Simulation summary

According to DFT (r2SCAN), the Ti$_6$CSe$_2$(10-10) surface (space group P-62m, No. 189) has a vacuum work function of 3.52 eV.
At the DFT (r2SCAN) level, B2 ScAl (space group Pm-3m) shows a V/N of 19.1 A^3/atom.
According to DFT (r2SCAN), the YGe$_3$(131) surface (space group Cmcm, No. 63) has a vacuum work function of 3.90 eV.
According to HSE06 with spin-orbit coupling, MgHg4Te5 (space group I-4m2) has a difference between the direct and fundamental band gaps (HSE06+SOC) of 0.00 eV and a HSE06 band gap reduction due to spin-orbit coupling of 0.29 eV.
According to r2SCAN+rVV10, KIrS$_2$ (space group R-3m, No. 166) has a bulk elastic modulus of 81 GPa.
At the DFT (r2SCAN) level, the In$_3$SnO$_6$(21-31) surface (space group R-3, No. 148) shows a surface energy per unit area of 0.64 J/m².
At the DFT (r2SCAN) level, Ba3Ga3Si (space group Imm2) shows an enthalpy of formation of -0.53 eV per atom.
At the DFT (r2SCAN) level, the Zr$_5$Si$_3$(100) surface (space group I4/mcm, No. 140) shows a surface energy per unit area of 1.95 J/m².
At the r2SCAN+U+rVV10 level, the (112) surface of CsTlMnCl4 (space group P4/nmm) shows a surface energy per unit area of 0.30 J/m².
According to r2SCAN, from the Fermi surface, HfTiZnN (space group Cmcm) has a mean free-carrier plasma frequency ω$_{pl}$ of 3.45 eV.
According to DFT (r2SCAN), CoAl$_6$Si$_2$ (space group P-62m, No. 189) has a volumetric mass density of 3.38 g/cm³, an energy relative to the most stable decomposition products of 73 meV/atom, a cohesive energy E$_c$ of 4.06 eV per atom and a N(E$_F$) of 0.18 per eV per atom.
According to DFT (r2SCAN), the Cu$_3$SiTe$_4$(101) surface (space group I-42m, No. 121) has a vacuum work function of 5.07 eV.
According to DFT (r2SCAN), the Pd$_6$Ag$_2$P(100) surface (space group Fm-3m, No. 225) has a surface energy per unit area of 1.36 J/m².
According to DFT (r2SCAN), La$_4$Bi$_2$O (space group I4/mmm, No. 139) has a V/N of 30.2 A^3/atom.
According to DFT (PBEsol), YPt$_2$In (space group P6$_3$/mmc, No. 194) has an electron-phonon-coupling-weighted log-average phonon energy of 10.6 meV, a λ$_L$ (clean limit) of 50 nm, a coherence length ξ of the defect-free superconductor of 2163 nm and an electron–phonon coupling constant times mean square phonon energy of 66 meV².
According to DFT (PBEsol), DyCo₂Ge₂ (space group I4/mmm) has a pressure coefficient of the highest zone-center phonon frequency of 3.48 cm⁻¹ per GPa, a Grüneisen constant of the highest-wavenumber vibration at the Brillouin zone centre of 1.62, a pressure coefficient of the highest-frequency Raman mode of 3.48 cm⁻¹ per GPa, a γ$_{min}$ for Γ-point modes with ω > 50 cm⁻¹ of 1.18, a bulk modulus from hydrostatic compression of 145 GPa and an ω$_{max}$(Γ) without LO-TO splitting of 312 cm^-1.